Computed values

With r²SCAN+rVV10, we obtain for In2S3 bilayer (α-In2Se3 type) with the upper layer fourfold side up on the lower layer fourfold side down, sliding from AbBcA BaCcB to AbBcA CbAaC (P⊥ = 1 GPa, sites bottom → top, anions uppercase) (remark: this method missed its lab check; a layer's own planes slip at some shifts, so it may keep its form only by symmetry) a width of a shear domain wall (Frenkel-Kontorova model) of 2.90 nm.
Calculations on an antiparallel bilayer of Bi2Te3 sliding from AbCaB CbAcB to AbCaB AcBaC stacking (stacking listed bottom to top, anions in uppercase) with optB86b-vdW (remark: the same calculation in r2SCAN+rVV10 missed its lab check; sensitive to the choice of valence shells) yield a width of a shear domain wall (Frenkel-Kontorova model) of 3.05 nm.
Calculations on a bilayer of HfSSe (Se-Hf-S from the bottom) on HfSSe (S-Hf-Se from the bottom) sliding from AbC AcB to AbC BaC stacking (stacking listed bottom to top, anions in uppercase) with r²SCAN+rVV10 (remark: this method missed its lab check) yield a width of a shear domain wall (Frenkel-Kontorova model) of 4.71 nm.
With optB86b-vdW, we obtain for AbbA BccB → AbbA CaaC sliding of GaSe-type In2SeTe (Te-In-In-Se from the bottom) on GaSe-type In2SeTe (Se-In-In-Te from the bottom) (stacking listed bottom to top, anions in uppercase) (remark: the same calculation in r2SCAN+rVV10 missed its lab check; sensitive to the choice of valence shells) a width of a shear domain wall (Frenkel-Kontorova model) of 3.27 nm.